- BN (space group F-43m, cubic), Mn-for-B substitution (MnB), charge +1, spin 1/2, about D2d symmetry, nucleus: B with 4 N at 1.56 to 1.57 Å, 3.62 Å from the atom with the most spin, mean of 4 alike: PBEsol on HSE06 geometries (remark: not a gapped ground state in this method) isotropic component of the boron-11 hyperfine interaction 0.15 MHz, dipolar hyperfine coupling T of ¹¹B (A∥ = a_iso + 2T) 0.57 MHz, C_Q(¹¹B) -0.10 MHz, atomic spin population (Voronoi partitioning) 0.000 electrons
- amorphous SiO2 surface with 4.1 OH groups per nm², band of the antisymmetric C-H stretch of CH3 bonded to C (2 modes per cell) at the reacting site after the step O-H* + O-Si(nPr)Cl2* → (O)2Si(nPr)Cl* + HCl (earlier: Si(nPr)Cl3 binds at O-H and loses Cl as HCl), supercell cross-section 1.5 nm²: r²SCAN+rVV10 (remark: such values missed their lab check in r2SCAN+rVV10; one small patch, and a learned potential made the glass; the product may have lower forms) intensity-weighted ⟨ν̃_harm⟩ 3097 cm⁻¹, Morse estimate of the anharmonic vibrational wave number 2969 cm⁻¹, ω_harm (D in place of H) 2294 cm⁻¹
- beta-Ga2O3 (space group C2/m), Be on Ga's site, on the Ga site with 4 O neighbours at a mean 1.84 Å, net spin 1 μB at charge 0 and 0 μB at charge -1: HSE06 hybrid DFT (remark: the carrier changes its orbital on the way; the host also self-traps holes; from an extrapolated curve; such barriers missed their lab check, and real ones can be far lower) height of the crossing point above the initial-state minimum in the configuration coordinate diagram, hole capture at q = -1 0.00 eV
- amorphous Ga-Zn mixed oxide with a molar Ga-to-Zn ratio of 2:1, Zn atom (bonded to 4 O; 3.87 Å from the defect) at an O vacancy holding one H (charge -1; as H on metal; the missing O was bonded to 3 Ga; nearest metals Ga at 1.2 Å, Ga at 1.8 Å, Ga at 2.8 Å, Ga at 2.9 Å and Zn at 3.5 Å): HSE06 on r²SCAN geometries (remark: such values missed their lab check; a learned potential made the glass; metals trap two of the electrons) electric quadrupole interaction constant C_Q(⁶⁷Zn) -23.6 MHz
- amorphous In-Ga oxide (In:Ga = 1:5), Ga atom (bonded to 4 O; 3.69 Å from the defect) at an O vacancy (charge 0; the missing O was bonded to 3 Ga; nearest metals Ga at 1.5 Å, Ga at 1.6 Å, Ga at 2.3 Å, In at 3.5 Å and Ga at 3.7 Å): LAK on r²SCAN geometries (remark: such values missed their lab check; a learned potential made the glass) ⁷¹Ga quadrupole coupling C_Q (eQV_zz/h) -16.3 MHz
- reaction Al(CH3CH(CH2)CH3)(MeCp)* → Al(CH3CH(CH2)CH3)* + (MeCp)* on Al-terminated D023-ZrAl3(110): optB88-vdW//rev-vdW-DF2 (remark: the same calculation in rev-vdW-DF2 missed its lab check; no saddle, as the path falls straight to the products; the top lies below the separated reactants or products) barrier along the proposed path, relative to the adsorbed reactant -0.08 eV
- layered hexagonal (held flat) GaN with Ca on 16.7% of the cation sites and Ti on 16.7% of the cation sites, clamped to the wurtzite phase's (0001) plane at +2% biaxial strain, one quasi-random Ga32Ca8Ti8N48 cell: r²SCAN+rVV10 mean q_B(Ga) 1.66 e, mean q_B(Ca) 1.42 e, mean q_B(Ti) 2.04 e, mean q_B(N) -1.68 e
- monoclinic HfO2 (space group P21/c, monoclinic), Mg–Sc defect pair (MgHf–ScHf), charge 0, spin 1/2, about C1 symmetry, nucleus: O with 1 O at 1.33 Å, 1 Sc at 2.28 Å, 1 Hf at 2.30 Å and 1 Mg at 2.44 Å, with the most spin: PBEsol on HSE06 geometries (remark: the sign means little, as η is near 1) ¹⁷O quadrupolar coupling constant C_Q -14.0 MHz
- ZB InP, N–H defect pair (N_P–H_i), trigonal C_3v center, charge q = 0: PBEsol at r²SCAN's lattice H-N bond distance at the defect in the 64-site cell with one k-point 1.049 Å
- a (110) superlattice of perovskite CaTiO3 and CaHfO3, 1 and 1 cation planes in turn, stress-free, space group P21/c: DFT (PBEsol) (remark: not checked against measurements) lowest zone-centre optical mode frequency (40-atom cell, LO–TO splitting neglected) 81 cm⁻¹, max. optical phonon freq. at Γ (40-atom cell, no NAC) 800 cm⁻¹
- C on O's site with added H near the interface of amorphous HfO2 on amorphous InGaZnO4, 1.0 Å into the amorphous InGaZnO4 from interface 2: HSE06 hybrid DFT (remark: one site in one model; the passivant doesn't stay bonded at the defect) spin-only total magnetic moment of the supercell, charge state +7 0.00 μB
- amorphous In-Zn mixed oxide with a molar In-to-Zn ratio of 2:1, O atom (bonded to 1 In and 3 Zn; 3.54 Å from the defect) at interstitial H (charge +1; as a hydroxyl; nearest metals In at 2.6 Å, Zn at 2.6 Å, In at 2.7 Å, In at 2.7 Å and In at 3.0 Å): r2SCAN meta-GGA (remark: not checked against measurements; a learned potential made the glass; includes a lasting rearrangement of the glass; without the cell's charged background, about 0.2 eV higher per unit of positive charge; with the core hole its sign may differ) ΔE_B(O 1s, initial state) with respect to the pristine-film O average 0.29 eV, change in the atom's initial-state O 1s binding energy on introducing the defect -0.01 eV